First-principles data

Ga4SbP3 (space group I-42m) | r²SCAN+rVV10 | mass per unit volume 4.67 g/cm3 | energy relative to competing phases 43 meV atom⁻¹ | cohesive energy 3.59 eV atom⁻¹
Al6CoGe2 (space group P-62m) | r2SCAN meta-GGA | mass per unit volume 4.29 g/cm3 | energy relative to competing phases 65 meV atom⁻¹ | cohesive energy 3.89 eV atom⁻¹ | total DOS at the Fermi energy 0.17 per eV per atom
SeF4 (space group P212121) | r²SCAN+rVV10 | mass per unit volume 3.54 g/cm3 | energy relative to competing phases -143 meV atom⁻¹ | cohesive energy 3.08 eV atom⁻¹
Pt5RbGe2 (space group P4/mmm) | r2SCAN meta-GGA | mass per unit volume 11.63 g/cm3 | energy relative to competing phases 141 meV atom⁻¹ | cohesive energy 4.88 eV atom⁻¹ | total DOS at the Fermi energy 0.56 per eV per atom
CdBaSe2 (space group Pnma) | r²SCAN+rVV10 | mass per unit volume 5.73 g/cm3 | energy relative to competing phases 22 meV atom⁻¹ | cohesive energy 3.80 eV atom⁻¹
Ag2TeBr6 (space group P21/c) | r²SCAN+rVV10 | mass per unit volume 5.48 g/cm3 | energy relative to competing phases 20 meV atom⁻¹ | cohesive energy 2.37 eV atom⁻¹
Rh2YGe2 (space group I4/mmm) | GGA-PBEsol | mass per unit volume 8.56 g/cm3 | energy relative to competing phases -25 meV atom⁻¹ | total DOS at the Fermi energy 0.50 per eV per atom
Mo2La2O7 (space group Pnnm) | r²SCAN+U | mass per unit volume 6.56 g/cm3 | energy relative to competing phases 67 meV atom⁻¹
cubic Laves phase Co2Nb | r2SCAN meta-GGA | mass per unit volume 8.99 g/cm3 | energy relative to competing phases 15 meV atom⁻¹ | cohesive energy 5.36 eV atom⁻¹ | total DOS at the Fermi energy 0.69 per eV per atom
Sc32CSe8S24 (space group Fmm2), nonmagnetic calculation | r2SCAN meta-GGA | mass per unit volume 3.96 g/cm3 | cohesive energy 5.46 eV atom⁻¹ | total DOS at the Fermi energy 0.408 per eV per atom
SnBiSe2F (space group P4/nmm) | r²SCAN+rVV10 | mass per unit volume 6.99 g/cm3 | energy relative to competing phases 75 meV atom⁻¹ | cohesive energy 3.44 eV atom⁻¹
Os2Si3 (space group P-4c2) | r²SCAN+rVV10 | mass per unit volume 11.06 g/cm3 | energy relative to competing phases 36 meV atom⁻¹ | cohesive energy 6.69 eV atom⁻¹ [experiment: Os2Si3 (orthorhombic Ru2Ge3 type, Pbcn): density 11.15 g/cm³ (X-ray density)]